Simulation summary

ordered In0.6Al0.4P0.2Sb0.8(11-20) surface in R3m, No. 160, film thickness 6.6 Å
functional: PBEsol+D3
E_vac − E_VBM: 4.85 eV

SrCdNi6O8 in Pm-3, No. 200
functional: hybrid DFT (HSE06)
remark: doubtful
theoretical bandgap: 1.76 eV

Pt2PdIn4, (10-11)-cut slab, roughly 7 angstroms thick, using the ordered phase's crystallographic axes
functional: TM
electron work function: 4.21 eV

UOS in P4/nmm, No. 129
functional: DFT-PBEsol
enthalpy of formation: -2.39 eV/atom

CaAuAgIn(110) surface in F-43m, No. 216, film thickness 7.3 Å
functional: r2SCAN+rVV10
remark: doubtful
electronic DOS in a window of about ±0.2 eV centered on the Fermi energy: 0.332 states/eV per atom

ordered Rb0.5K0.5Au in Amm2, No. 38
functional: DFT (LDA)
remark: doubtful: it includes the strain energy of another functional's geometry
enthalpy of formation: -0.15 eV/atom

Ga2SeTe2 in Cm
functional: DFT-PBEsol
electronic DOS in a window of about ±0.4 eV centered on the Fermi energy: 0.121 states/eV per atom

Sn2GeSi in P21/m
functional: DFT-PBEsol
mean atomic volume: 27.6 A^3/atom

KHBrI in Pm, No. 6, Cl_{I} center, 1 out of 8
functional: DD-RSH-CAM+SOC
theoretical maximum gap around the Fermi energy: 6.463 eV
theoretical energy of the lowest unoccupied state relative to the highest occupied state: 6.463 eV

Bi3InSb2Te9, neutral V_{Te} center (site 7 of 9) in a sheet, calculated in a cell of 30 atoms
functional: DFT (r2SCAN)
electron affinity: 4.50 eV

La5Ga2Sn in I4/mcm, No. 140, neutral V_{La} center (14-fold site), 32-atom simulation cell, with respect to the elemental phases
functional: WC
remark: doubtful: it includes the strain energy of another functional's geometry
formation energy E_f: 1.89 eV

Ca3CrN3(001) surface in Cmcm, No. 63, film thickness 7.5 Å
functional: hybrid DFT (HSE06)
E_vac − E_VBM: 3.39 eV